Task: estimate the PET-OMat-S (machine-learned potential) result for trigonal In₄Al₂PSb₅ [P3m1, trigonal] (-1.5% (0001) biaxial strain).
Answer: lowest optical phonon frequency at Γ (imaginary shown as negative) 21.14 1/cm

Task: estimate the r2SCAN result for NiAs-type NbS (+2% [11̄00] uniaxial strain).
Answer: lowest optical phonon frequency at Γ (imaginary shown as negative) 140.6 1/cm

Task: estimate the r2SCAN result for Sc2ZnGeN4 [I-4] (+2.4% biaxial strain in the (110) plane).
Answer: lowest optical phonon frequency at Γ (imaginary shown as negative) 169.4 1/cm, mean high-frequency relative permittivity 6.125 and mean long-wavelength refractive index 2.475

Task: estimate the PBEsol result for tetragonal Al₅P₄Sb [I4̄, tetragonal] (-4.5% (001) biaxial strain).
Answer: lowest optical phonon frequency at Γ (imaginary shown as negative) 106.8 1/cm, orientation-averaged phonon thermal conductivity at 300 K 20.18 W m⁻¹ K⁻¹, κL perpendicular to c at 300 K 19.87 W m⁻¹ K⁻¹, lattice thermal conductivity κL along c at 300 K 20.80 W m⁻¹ K⁻¹ and lattice thermal conductivity (κxx + κyy + κzz)/3 at 300 K with one isotope per element 20.35 W m⁻¹ K⁻¹

Task: estimate the r2SCAN+D3(BJ) result for rhombohedral Sr₂TeBr₂ [R3̄m, rhombohedral].
Answer: lowest optical phonon frequency at Γ (imaginary shown as negative) 55.06 1/cm

Task: estimate the r2SCAN result for powellite (CaMoO₄) (+3% biaxial (110) strain at constant perpendicular cell length).
Answer: lowest optical phonon frequency at Γ (imaginary shown as negative) 109.3 1/cm, mean high-frequency relative permittivity 3.587 and mean long-wavelength refractive index 1.894
Measurements on unstrained CaMoO4 (powellite, tetragonal, I41/a) find a refractive index of 1.974 (at 589 nm).

Q: What does PET-OMat-S (machine-learned potential) give for rhombohedral TlCoF₆ [R3̄, rhombohedral]?
A: The lowest optical phonon frequency at Γ (imaginary shown as negative) is 119.2 1/cm.

Q: What does r2SCAN give for orthorhombic Li₄CuNBrCl [Imm2, orthorhombic] (+0.5% (010) biaxial strain)?
A: The lowest optical phonon frequency at Γ (imaginary shown as negative) is 87.80 1/cm, the mean high-frequency relative permittivity is 4.032 and the mean long-wavelength refractive index is 2.008.

Q: What does r2SCAN give for trigonal Tl₂Se [P3̄m1, trigonal]?
A: The lowest optical phonon frequency at Γ (imaginary shown as negative) is 48.22 1/cm.

Q: What does PBEsol give for hexagonal Y₂CN₂O₂ [P6₃/mmc, hexagonal]?
A: The lowest optical phonon frequency at Γ (imaginary shown as negative) is 21.52 1/cm, the mean high-frequency relative permittivity is 4.120, the mean long-wavelength refractive index is 2.030 and the ne − no is 0.319.

Task: estimate the r2SCAN+D3(BJ) result for trigonal HfSSe [P3m1, trigonal] (-0.8% (0001) biaxial strain).
Answer: lowest optical phonon frequency at Γ (imaginary shown as negative) 18.36 1/cm

Q: What does MACE-MPA-0+D3(BJ) (machine-learned potential) give for tetragonal CsLiZnO₂ [I4̄m2, tetragonal]?
A: The lowest optical phonon frequency at Γ (imaginary shown as negative) is 57.88 1/cm.

Task: estimate the HSE06 result for cubic LaYGaSi [F4̄3m, cubic].
Answer: lowest optical phonon frequency at Γ (imaginary shown as negative) 129.8 1/cm

Q: What does HISS give for orthorhombic LuPb [Cmcm, orthorhombic]?
A: The lowest optical phonon frequency at Γ (imaginary shown as negative) is 29.22 1/cm.

Q: What does MACE-MPA-0 (machine-learned potential) give for hexagonal LiSr₂AgSb₂ [P6̄m2, hexagonal]?
A: The lowest optical phonon frequency at Γ (imaginary shown as negative) is 25.20 1/cm.

Task: estimate the HSE06 result for TiTaNbC3 [P-3m1].
Answer: lowest optical phonon frequency at Γ (imaginary shown as negative) 80.88 1/cm